crystal  symmetry  method  result
Nb2CSi  P63/mmc  revTPSS  density of electronic states g(E) within roughly 0.2 eV on either side of the Fermi level 0.344 states/eV per atom
RbAg2RhF6  R-3  WC  mean atomic volume 16.5 A^3/atom